First-principles data

compound & functional & remark & result \\
\hline
single Cu atom adsorbed at a close-packed step of Rh(100) & RPBE & the same calculation in r2SCAN+rVV10 missed its lab check on barriers & hopping activation energy on the upper side of the step, on the terrace 0.551 eV; energy barrier for hops parallel to the step, at its lower edge 0.427 eV; energy barrier for an adatom at the upper step edge to hop down to the lower terrace 0.733 eV; E$_{ES}$ (hopping), descent saddle relative to terrace saddle 0.210 eV; E$_{ex}$ for descent of the step (from the upper edge) 1.259 eV; step-edge (Ehrlich–Schwoebel) barrier for interlayer exchange, descent saddle minus terrace saddle 0.736 eV \\
single Cu adatom at a close-packed step on Cu(100) with Al in every other edge site & GGA-PBEsol & the same calculation in r2SCAN+rVV10 missed its lab check on barriers; the added element's arrangement is assumed & hopping activation energy on the upper side of the step, on the terrace 0.635 eV; energy barrier for hops parallel to the step, at its lower edge 0.346 eV; energy barrier for an adatom at the upper step edge to hop down to the lower terrace 0.746 eV; E$_{ES}$ (hopping), descent saddle relative to terrace saddle 0.079 eV; E$_{ex}$ for descent of the step (from the upper edge) 0.578 eV; step-edge (Ehrlich–Schwoebel) barrier for interlayer exchange, descent saddle minus terrace saddle -0.089 eV \\
lone iridium adatom at an A step on Ir(111) whose edge has tin in every second site & r²SCAN+rVV10 & this method missed its lab check on barriers; the adatom is metastable, as it's lower once it enters or rearranges the surface; the added element's arrangement is assumed & hopping activation energy on the upper side of the step, on the terrace 0.323 eV; energy barrier for hops parallel to the step, at its lower edge 1.195 eV; energy barrier for an adatom at the upper step edge to hop down to the lower terrace 1.020 eV; E$_{ES}$ (hopping), descent saddle relative to terrace saddle 0.626 eV; E$_{ex}$ for descent of the step (from the upper edge) 0.074 eV; step-edge (Ehrlich–Schwoebel) barrier for interlayer exchange, descent saddle minus terrace saddle -0.321 eV \\
one adsorbed Mo atom at a close-packed step edge of Mo(110) & GGA-PBEsol & the same calculation in r2SCAN+rVV10 missed its lab check on barriers & hopping activation energy on the upper side of the step, on the terrace 0.644 eV; energy barrier for hops parallel to the step, at its lower edge 0.649 eV; energy barrier for an adatom at the upper step edge to hop down to the lower terrace 1.599 eV; E$_{ES}$ (hopping), descent saddle relative to terrace saddle 1.348 eV; E$_{ex}$ for descent of the step (from the upper edge) 0.651 eV; step-edge (Ehrlich–Schwoebel) barrier for interlayer exchange, descent saddle minus terrace saddle 0.400 eV \\
lone Al adatom on stepped Co(0001) at the B step (triangular microfacet) & RPBE & the same calculation in r2SCAN+rVV10 missed its lab check on barriers & hopping activation energy on the upper side of the step, on the terrace 0.049 eV; energy barrier for hops parallel to the step, at its lower edge 0.195 eV; energy barrier for an adatom at the upper step edge to hop down to the lower terrace 0.580 eV; E$_{ES}$ (hopping), descent saddle relative to terrace saddle 0.530 eV; E$_{ex}$ for descent of the step (from the upper edge) 0.382 eV; step-edge (Ehrlich–Schwoebel) barrier for interlayer exchange, descent saddle minus terrace saddle 0.332 eV \\
Ru(0001) B step with a triangular microfacet, Mn at every third edge position and a single Ru adatom at it & GGA-PBEsol & the same calculation in r2SCAN+rVV10 missed its lab check on barriers; a lower route may have been missed; functionals disagree on its spin; the added element's arrangement is assumed & hopping activation energy on the upper side of the step, on the terrace 0.743 eV \\